First-principles data

* aluminium tetraoxycarbide (No. 36), Pd substituting for Al (Pd_Al) (site 2 of 3), sublattice concentration 1/24: HSE unit-cell edge length a 5.759 Å, b-axis length 8.589 Å, unit-cell edge length c 9.182 Å, ⟨d⟩ from the doped site to its 4 NNs 2.061 Å, change in average atomic volume 1.826 %
* Mg3La3Au2In (No. 189), (10-10)-oriented surface, 19.6 Å slab: GGA-PBEsol E_surf 1.08 J/m^2
* stannic sulfide (No. 166), Rh substituting for Sn (Rh_Sn) (site 2 of 2), sublattice concentration 1/12: r2SCAN+D3(BJ) net μ_spin per cell 1 Bohr magnetons, largest on-site spin moment 0.175 Bohr magnetons
* Ca3InN3 (No. 176), (0001)-oriented surface, 7.5 Å slab: GGA-PBEsol EA 3.10 eV
* MoPt8 (No. 139), (110)-oriented surface, 11.8 Å slab: DFT-LDA vacuum work function 5.70 eV
* Ag4TeSe2S3 (No. 12): HSE (remark: doubtful: it includes the strain energy of another functional's geometry) alloy formation enthalpy from the I4/m parent compounds Ag4TeSe5 and Ag4TeS5 7.142 meV per atom
* Ba4InO (I41/a), (001) surface, 18.0 Å film: r²SCAN E_surf 0.36 J/m^2
* NiCuTe, slab cut parallel to the (001) plane, about 12 Å thick, orientation given in the ordered crystal's axes, with silver in place of the outermost copper: GGA-PBEsol average distance from each atom to its closest neighbor 2.574 Å, thickness excluding van der Waals radii 9.278 Å, nearest-neighbour distance from a substitution site to the rest of the slab 2.682 Å